Au$_4$In in Imma, No. 74, keeping the Pt$_4$In lattice by r2SCAN (remark: doubtful) -> density of states within about 0.2 eV of the Fermi energy 0.286 states/eV per atom
dizirconium silicide in I4/mcm, No. 140 by HSE06 -> density of states within about 0.2 eV of the Fermi energy 0.267 states/eV per atom
Pt6In2SnSb in P-6m2 by r2SCAN -> density of states within about 0.2 eV of the Fermi energy 0.420 states/eV per atom
WPt$_5$ in P4/mmm, No. 123, P = 5 GPa by r2SCAN -> density of states within about 0.2 eV of the Fermi energy 1.121 states/eV per atom
L12 VCo$_3$, +2.4% (001) biaxial strain, out-of-plane dimension fixed by r2SCAN -> density of states within about 0.2 eV of the Fermi energy 0.722 states/eV per atom, mean magnitude of the group velocity on the Fermi surface 2.872 10⁵ m/s, E$_{strained}$ − E$_{unstrained}$ 22.07 meV/atom, direction-averaged in-plane stress σ$_{ip}$ (positive for tension) 13.27 GPa
Ta2MnNi in P4/mmm by r2SCAN -> density of states within about 0.2 eV of the Fermi energy 0.888 states/eV per atom, mean magnitude of the group velocity on the Fermi surface 3.289 10⁵ m/s
MoRu6Co in Cmm2, +1.6% uniaxial strain along [010] by LDA -> density of states within about 0.2 eV of the Fermi energy 1.018 states/eV per atom
Ni4AgCu in Amm2 by PBEsol -> density of states within about 0.2 eV of the Fermi energy 1.602 states/eV per atom, electron spin polarization in an energy window around E$_F$ -73.86 %, Hill shear modulus 57.38 GPa, E$_{Hill}$ 156.1 GPa, maximum site-projected spin moment 0.502 μ_B, isotropic Poisson ratio (VRH) 0.360
NbWRuCu5 in Pmm2 by SG4 (remark: doubtful: the average over energy may be far from the value at the Fermi level itself, and can even change the other way) -> density of states within about 0.2 eV of the Fermi energy 1.016 states/eV per atom
Ni$_2$CuAl$_5$ in P2, No. 3 by r2SCAN -> density of states within about 0.2 eV of the Fermi energy 0.296 states/eV per atom
V5Se4 in I4/m, on the lattice of Cr5Se4 by PBEsol -> density of states within about 0.2 eV of the Fermi energy 0.714 states/eV per atom
Fr$_2$AgCl$_6$ in Fm$\bar{3}$m, No. 225, P = 6 GPa by PBEsol -> density of states within about 0.2 eV of the Fermi energy 0.269 states/eV per atom
Sc$_4$PbTe$_3$ in Pm$\bar{3}$m, No. 221 by r²SCAN+SOC -> density of states within about 0.2 eV of the Fermi energy 0.482 states/eV per atom
CuZn$_5$ in Cmmm, No. 65 by AM05 -> density of states within about 0.2 eV of the Fermi energy 0.300 states/eV per atom
Ca$_3$Hg in Cmcm, No. 63 by PBEsol -> density of states within about 0.2 eV of the Fermi energy 1.099 states/eV per atom
NbAl$_8$ in I4/mmm, No. 139 by HISS -> density of states within about 0.2 eV of the Fermi energy 0.419 states/eV per atom
Mg$_5$Pd$_4$Pt in P4/mmm, No. 123, sheared by +2.25% between the [100] and [001] axes by N12-SX (remark: doubtful) -> density of states within about 0.2 eV of the Fermi energy 0.209 states/eV per atom
MgLi8 in I4/mmm by r2SCAN -> density of states within about 0.2 eV of the Fermi energy 0.426 states/eV per atom
Au5SnSb in P4/mmm by vdW-DF-cx -> density of states within about 0.2 eV of the Fermi energy 0.412 states/eV per atom
titanium tritelluride in P4/mmm, No. 123, +2% (110) biaxial strain, out-of-plane dimension fixed by PBEsol -> density of states within about 0.2 eV of the Fermi energy 1.005 states/eV per atom, mean magnitude of the group velocity on the Fermi surface 4.190 10⁵ m/s, electron spin polarization in an energy window around E$_F$ 65.97 %, maximum site-projected spin moment 1.515 μ_B, direction-averaged in-plane stress σ$_{ip}$ (positive for tension) 2.814 GPa
Ir$_5$Au in P4/mmm, No. 123 by LAK -> density of states within about 0.2 eV of the Fermi energy 0.910 states/eV per atom
AuCuSb in F$\bar{4}$3m, No. 216 by MS2 -> density of states within about 0.2 eV of the Fermi energy 0.329 states/eV per atom, mean magnitude of the group velocity on the Fermi surface 9.673 10⁵ m/s
NbWS$_4$ in P2/m, No. 10 by GFN1-xTB (tight binding) -> density of states within about 0.2 eV of the Fermi energy 0.634 states/eV per atom
TiRh$_4$Zn$_2$Ge in P4/mmm, No. 123, (001) plane strained biaxially by +2% by r²SCAN+SOC -> density of states within about 0.2 eV of the Fermi energy 0.320 states/eV per atom
WMoIrCu in Pmm2, No. 25, P = 5 GPa by PBEsol -> density of states within about 0.2 eV of the Fermi energy 0.659 states/eV per atom, mean magnitude of the group velocity on the Fermi surface 4.152 10⁵ m/s
Ge$_3$TeS$_3$Se$_2$ in P3m1, No. 156 by MVS -> density of states within about 0.2 eV of the Fermi energy 0.273 states/eV per atom
AlO3Ti in R-3, +1.5% biaxial strain in the (0001) plane by mBEEF -> density of states within about 0.2 eV of the Fermi energy 0.409 states/eV per atom, electron spin polarization in an energy window around E$_F$ 100 %, maximum site-projected spin moment 0.922 μ_B
AsS2 in P-3m1 by r2SCAN -> density of states within about 0.2 eV of the Fermi energy 0.479 states/eV per atom
BaNiGe$_3$ in I4mm, No. 107, keeping the BaPtGe$_3$ lattice by SOGGA11 -> density of states within about 0.2 eV of the Fermi energy 0.454 states/eV per atom
NbSnO$_4$ in Cmmm, No. 65 by HSE06 -> density of states within about 0.2 eV of the Fermi energy 0.087 states/eV per atom
Cr$_2$PtPdNi$_2$ in P4/mmm, No. 123 by v2-sregTM (remark: not the ground state; doubtful) -> density of states within about 0.2 eV of the Fermi energy 1.050 states/eV per atom
VCoGe$_2$ in P4/nmm, No. 129, (001) plane strained biaxially by +0.5% by optB88-vdW -> density of states within about 0.2 eV of the Fermi energy 0.814 states/eV per atom, E$_{strained}$ − E$_{unstrained}$ 0.618 meV/atom, direction-averaged in-plane stress σ$_{ip}$ (positive for tension) 1.287 GPa